Crystal & Space group & Case & Theory & Remark & Electron effective mass m* [m0] \\
\hline
ScInO3 & Pmn21 & on the lattice of YScO3 & r²SCAN & - & 0.35 \\
MoW$_{3}$Te$_{8}$ & #44 & -1% biaxial strain in the (010) plane & rev-vdW-DF2 & doubtful & 0.42 \\